Formula  Symmetry  Case  experiment  Functional  Remark  Result
Li2AgAsTe4  I-42m  -  -  PET-MAD-S 1.6 (machine-learned potential)  -  Voigt–Reuss–Hill shear modulus 7.00 GPa; Young's modulus (Voigt–Reuss–Hill average) 19.41 GPa; C11 36.97 GPa; C12 30.85 GPa; C13 22.31 GPa; C33 33.53 GPa
InAs  P63mc  on the lattice of InSb  unstrained InAs (F-43m): Young's modulus = 74 GPa; unstrained InAs (zincblende, F-43m): shear modulus = 31.4 GPa (isotropic polycrystal average)  PET-OMat-S+D3(BJ) (machine-learned potential)  -  Voigt–Reuss–Hill shear modulus 21.52 GPa; Young's modulus (Voigt–Reuss–Hill average) 45.59 GPa; C11 47.30 GPa; C12 4.46 GPa; C13 -0.47 GPa; C33 53.49 GPa
BiAsSe3  R3m  -  -  rVV10  -  Voigt–Reuss–Hill shear modulus 23.13 GPa; Young's modulus (Voigt–Reuss–Hill average) 58.41 GPa; C11 87.07 GPa; C12 28.80 GPa; C13 26.16 GPa
MgHg3Se4  Pc  -  -  SevenNet-l3i5 (machine-learned potential)  -  Voigt–Reuss–Hill shear modulus 13.17 GPa; Young's modulus (Voigt–Reuss–Hill average) 35.79 GPa; ω_max(Γ) of the simulation cell 255.1 cm-1; configurational energy (I-42m ordering taken as zero) -3.428 meV atom⁻¹; polycrystalline Poisson's ratio ν (Hill average) 0.359; polycrystalline longitudinal sound velocity 3.029 km/s
TiSiC2  Pmc2_1  -  -  PET-MAD-S 1.6 (machine-learned potential)  -  Voigt–Reuss–Hill shear modulus 79.42 GPa; Young's modulus (Voigt–Reuss–Hill average) 202.2 GPa; polycrystalline Poisson's ratio ν (Hill average) 0.273; polycrystalline longitudinal sound velocity 8.305 km/s; polycrystalline shear wave velocity 4.641 km/s; θ_D from the mean sound velocity 686.4 K
NiRaCl6  R-3m  -  -  PET-MAD-S 1.6 (machine-learned potential)  -  Voigt–Reuss–Hill shear modulus 12.67 GPa; Young's modulus (Voigt–Reuss–Hill average) 32.60 GPa; C11 32.32 GPa; C12 13.98 GPa; C13 19.66 GPa; C33 80.25 GPa
GeMg4O5  I4/mmm  -  -  MACE-MPA-0 (machine-learned potential)  -  Voigt–Reuss–Hill shear modulus 59.96 GPa; Young's modulus (Voigt–Reuss–Hill average) 155.6 GPa; C11 235.6 GPa; C12 69.20 GPa; C13 90.68 GPa; C33 184.7 GPa
CuAg8  C2/m  -  -  PET-OMat-S (machine-learned potential)  -  Voigt–Reuss–Hill shear modulus 22.62 GPa; Young's modulus (Voigt–Reuss–Hill average) 62.59 GPa; polycrystalline Poisson's ratio ν (Hill average) 0.383; polycrystalline longitudinal sound velocity 3.469 km/s; polycrystalline shear wave velocity 1.508 km/s; θ_D from the mean sound velocity 196.5 K
TlLiGeF6  F-43m  -  -  PET-MAD-S 1.6 (machine-learned potential)  -  Voigt–Reuss–Hill shear modulus 6.32 GPa; Young's modulus (Voigt–Reuss–Hill average) 17.92 GPa; C11 36.01 GPa; C12 35.62 GPa; C44 20.15 GPa; polycrystalline Poisson's ratio ν (Hill average) 0.416
Ti3MoAl2  Cmmm  on the lattice of Ti3MoGa2  -  SevenNet-l3i5 (machine-learned potential)  -  Voigt–Reuss–Hill shear modulus 25.24 GPa; Young's modulus (Voigt–Reuss–Hill average) 70.96 GPa; polycrystalline Poisson's ratio ν (Hill average) 0.406; polycrystalline longitudinal sound velocity 5.560 km/s; polycrystalline shear wave velocity 2.216 km/s; θ_D from the mean sound velocity 297.9 K
CoZnCsH6  P312  -  -  GGA-PBEsol  -  Voigt–Reuss–Hill shear modulus 16.10 GPa; Young's modulus (Voigt–Reuss–Hill average) 42.49 GPa; C11 81.16 GPa; C12 33.38 GPa; C13 15.35 GPa
Sn3Co7  C2/m  -  -  MACE-MPA-0 (machine-learned potential)  -  Voigt–Reuss–Hill shear modulus 44.25 GPa; Young's modulus (Voigt–Reuss–Hill average) 121.7 GPa; polycrystalline Poisson's ratio ν (Hill average) 0.375; polycrystalline longitudinal sound velocity 4.818 km/s; polycrystalline shear wave velocity 2.156 km/s; θ_D from the mean sound velocity 304.8 K
CsCl-type PuSe  -  -  -  SevenNet-0 (machine-learned potential)  -  Voigt–Reuss–Hill shear modulus 30.33 GPa; Young's modulus (Voigt–Reuss–Hill average) 82.33 GPa; C11 176.0 GPa; C12 55.95 GPa; C44 18.49 GPa; polycrystalline Poisson's ratio ν (Hill average) 0.357
Ni4Pd3Co  I4/mmm  -  -  GGA-PBEsol  -  Voigt–Reuss–Hill shear modulus 91.50 GPa; Young's modulus (Voigt–Reuss–Hill average) 240.4 GPa; C11 296.2 GPa; C12 170.6 GPa; C13 180.1 GPa; C33 282.3 GPa
Pb2Cd2KRb3  Pm  -  -  r²SCAN  -  Voigt–Reuss–Hill shear modulus 6.81 GPa; Young's modulus (Voigt–Reuss–Hill average) 17.41 GPa; polycrystalline Poisson's ratio ν (Hill average) 0.278; polycrystalline longitudinal sound velocity 2.188 km/s; polycrystalline shear wave velocity 1.214 km/s
Rb2K2CdP2  R-3m  -  -  PET-OMat-S (machine-learned potential)  -  Voigt–Reuss–Hill shear modulus 7.42 GPa; Young's modulus (Voigt–Reuss–Hill average) 18.93 GPa; C11 25.05 GPa; C12 9.78 GPa; C13 6.00 GPa; C33 33.28 GPa
SbBr3  P-31m  -  -  DFT-LDA  -  Voigt–Reuss–Hill shear modulus 6.65 GPa; Young's modulus (Voigt–Reuss–Hill average) 17.24 GPa; C11 28.82 GPa; C12 12.86 GPa; C13 6.18 GPa
La2Pd3CuSi4  P-4m2  -  -  PET-OMAD-S (machine-learned potential)  -  Voigt–Reuss–Hill shear modulus 43.22 GPa; Young's modulus (Voigt–Reuss–Hill average) 115.5 GPa; C11 173.6 GPa; C12 77.20 GPa; C13 97.26 GPa; C33 170.5 GPa
Ni3AuS  Pm-3m  -  -  GGA-PBEsol  -  Voigt–Reuss–Hill shear modulus 35.79 GPa; Young's modulus (Voigt–Reuss–Hill average) 99.96 GPa; C11 356.7 GPa; C12 63.13 GPa; C44 5.78 GPa; polycrystalline Poisson's ratio ν (Hill average) 0.397
NbRb2Br6  Fm-3m  -  -  PET-MAD-S 1.6 (machine-learned potential)  -  Voigt–Reuss–Hill shear modulus 6.67 GPa; Young's modulus (Voigt–Reuss–Hill average) 17.21 GPa; C11 18.49 GPa; C12 11.14 GPa; C44 9.94 GPa; polycrystalline Poisson's ratio ν (Hill average) 0.289
USbTe  P4/nmm  -  -  MACE-MPA-0 (machine-learned potential)  -  Voigt–Reuss–Hill shear modulus 34.02 GPa; Young's modulus (Voigt–Reuss–Hill average) 86.64 GPa; C11 100.4 GPa; C12 72.61 GPa; C13 34.72 GPa; C33 96.17 GPa
Al2In3Sb4As  Imm2  -  -  r²SCAN  -  Voigt–Reuss–Hill shear modulus 27.14 GPa; Young's modulus (Voigt–Reuss–Hill average) 69.18 GPa; polycrystalline Poisson's ratio ν (Hill average) 0.274; empirically predicted hardness H_V 4.098 GPa; polycrystalline longitudinal sound velocity 4.142 km/s
MoNbN2  P-3m1  -  -  PET-OMat-S (machine-learned potential)  -  Voigt–Reuss–Hill shear modulus 192.6 GPa; Young's modulus (Voigt–Reuss–Hill average) 481.1 GPa; C11 492.5 GPa; C12 202.5 GPa; C13 202.2 GPa; C33 713.9 GPa
Ti7Sb  I4/mmm  -  -  PET-MAD-S 1.6 (machine-learned potential)  -  Voigt–Reuss–Hill shear modulus 35.73 GPa; Young's modulus (Voigt–Reuss–Hill average) 95.80 GPa; C11 114.5 GPa; C12 96.62 GPa; C13 86.08 GPa; C33 136.8 GPa
SiGe  Pmma  -  -  BLYP  -  Voigt–Reuss–Hill shear modulus 52.38 GPa; Young's modulus (Voigt–Reuss–Hill average) 122.5 GPa; polycrystalline Poisson's ratio ν (Hill average) 0.170; empirically predicted hardness H_V 7.909 GPa; polycrystalline longitudinal sound velocity 6.047 km/s; polycrystalline shear wave velocity 3.813 km/s
rock-salt CdO  -  -  -  SevenNet-l3i5 (machine-learned potential)  -  Voigt–Reuss–Hill shear modulus 42.17 GPa; Young's modulus (Voigt–Reuss–Hill average) 113.9 GPa; total energy per atom referenced to the wurtzite (B4) structure -7.24 meV atom⁻¹; polycrystalline Poisson's ratio ν (Hill average) 0.351; polycrystalline longitudinal sound velocity 4.859 km/s; polycrystalline shear wave velocity 2.328 km/s
PtBa2KO6  P4/mmm  -  -  SevenNet-0 (machine-learned potential)  -  Voigt–Reuss–Hill shear modulus 34.06 GPa; Young's modulus (Voigt–Reuss–Hill average) 88.56 GPa; C11 143.7 GPa; C12 23.66 GPa; C13 47.42 GPa; C33 141.8 GPa
Ag4AuSc5  P4/mmm  -  -  PET-OMat-S (machine-learned potential)  -  Voigt–Reuss–Hill shear modulus 23.42 GPa; Young's modulus (Voigt–Reuss–Hill average) 64.05 GPa; C11 93.74 GPa; C12 74.58 GPa; C13 74.10 GPa; C33 93.19 GPa
Y2CI2  P-3m1  -  -  r²SCAN+D3(BJ)  -  Voigt–Reuss–Hill shear modulus 21.76 GPa; Young's modulus (Voigt–Reuss–Hill average) 54.62 GPa; C11 120.8 GPa; C12 33.21 GPa; C13 8.43 GPa
SrAuO2  Cmmm  -  -  MACE-MPA-0 (machine-learned potential)  -  Voigt–Reuss–Hill shear modulus 34.62 GPa; Young's modulus (Voigt–Reuss–Hill average) 91.58 GPa; polycrystalline Poisson's ratio ν (Hill average) 0.323; polycrystalline longitudinal sound velocity 4.025 km/s; polycrystalline shear wave velocity 2.060 km/s; θ_D from the mean sound velocity 272.0 K
CrFe2ZnN  P4/mmm  -  -  GAM  doubtful  Voigt–Reuss–Hill shear modulus 66.18 GPa; Young's modulus (Voigt–Reuss–Hill average) 164.4 GPa; C11 222.2 GPa; C12 82.22 GPa; C13 48.60 GPa; C33 168.7 GPa
In3AlCd2S8  R-3m  -  -  MACE-MPA-0+D3(BJ) (machine-learned potential)  -  Voigt–Reuss–Hill shear modulus 21.65 GPa; Young's modulus (Voigt–Reuss–Hill average) 59.22 GPa; C11 116.1 GPa; C12 61.72 GPa; C13 48.37 GPa; C33 120.8 GPa